Within r2SCAN, Fe₆TiSi₆ [P6/mmm] is found to have an atomic volume of 12 Å3/atom.